compound; symmetry; case; method; remark; result
AsMo₄S₂Te₅; Cm; middle impurity pair; rVV10; doubtful: the moment doesn't fit the electron count, so bands are partly filled on this k-mesh; "net μ_spin per cell 0.709 Bohr magnetons; largest single-site spin moment (m_max) 0.106 Bohr magnetons"
CuNaO; I4/mmm; neutral interstitial Cu, calculated in a cell of 36 atoms; DFT-PBE; doubtful: the moment doesn't fit the electron count, so bands are partly filled on this k-mesh; "net μ_spin per cell 0.895 Bohr magnetons; largest single-site spin moment (m_max) 0.135 Bohr magnetons"
HfZrGe2O8; C2; In substituting for Ge (site 1 of 2), 1 in 4; DFT-r2SCAN; -; "net μ_spin per cell 0.999 Bohr magnetons; largest single-site spin moment (m_max) 0.111 Bohr magnetons"
ScInGa2O6; R3; Sn substituting for Ga (site 2 of 2), 25% Sn; DFT-PBE; doubtful; "net μ_spin per cell 0.085 Bohr magnetons; largest single-site spin moment (m_max) 0.029 Bohr magnetons"
Al₃AsSb₂; P4̄m2; neutral interstitial Al, calculated in a cell of 24 atoms; revTPSS; doubtful; "net μ_spin per cell 0.219 Bohr magnetons; largest single-site spin moment (m_max) 0.008 Bohr magnetons"
GaSb₃Se₄Te₂; -; neutral Sb-on-Te antisite (site 2 of 2) in a sheet, calculated in a cell of 20 atoms; PBE+D3(BJ); doubtful: the moment doesn't fit the electron count, so bands are partly filled on this k-mesh; "net μ_spin per cell 0.554 Bohr magnetons; largest single-site spin moment (m_max) 0.085 Bohr magnetons"
rock-salt OZn; -; Cr replacing Zn, 1 of 16 replaced; DFT (LDA); doubtful: the moment doesn't fit the electron count, so bands are partly filled on this k-mesh; "net μ_spin per cell 3.037 Bohr magnetons; largest single-site spin moment (m_max) 3.052 Bohr magnetons"
ordered Ge₀.₅Si₀.₅O₂; P2₁2₁2; neutral Ge vacancy defect, calculated in a cell of 24 atoms; DFT-PBE; -; "net μ_spin per cell 4 Bohr magnetons; largest single-site spin moment (m_max) 0.473 Bohr magnetons"
ordered MgSn₀.₅Ge₀.₅O₃; R3; In replacing Ge, 1 of 4 replaced; DFT-PBEsol; -; "net μ_spin per cell 0.998 Bohr magnetons; largest single-site spin moment (m_max) 0.084 Bohr magnetons"
AgCl₅Na₄; C2/m; Te replacing Cl (site 3 of 3), 1 of 15 replaced; DFT-PBEsol; -; "net μ_spin per cell 1 Bohr magnetons; largest single-site spin moment (m_max) 0.424 Bohr magnetons"
hetaerolite (Mn₂O₄Zn); -; neutral Zn vacancy defect, calculated in a cell of 28 atoms; r2SCAN0; not the ground state; "net μ_spin per cell 26 Bohr magnetons; largest single-site spin moment (m_max) 3.817 Bohr magnetons"
NbS₃TeW; P3m1; neutral Cu in an interstitial position, calculated in a cell of 24 atoms; DFT (LDA); -; "net μ_spin per cell 0.001 Bohr magnetons; largest single-site spin moment (m_max) 0.000 Bohr magnetons"
Br₃Zr; P6₃/mcm; Ti replacing Zr, 1 of 6 replaced; DFT (LDA); -; "net μ_spin per cell 0.724 Bohr magnetons; largest single-site spin moment (m_max) 0.592 Bohr magnetons"
LiF; Fm-3m; Pd substituting for Li, 1 in 27; DFT-r2SCAN; -; "net μ_spin per cell 1 Bohr magnetons; largest single-site spin moment (m_max) 0.775 Bohr magnetons"
paraelectric CsH₂O₄P; -; neutral interstitial O, calculated in a cell of 32 atoms; mBJ; -; net μ_spin per cell 2 Bohr magnetons
Mg5ZnO6; P31m; neutral Mg vacancy (site 2 of 2), 36-atom cell; DFT-PBEsol; -; "net μ_spin per cell 2 Bohr magnetons; largest single-site spin moment (m_max) 0.294 Bohr magnetons"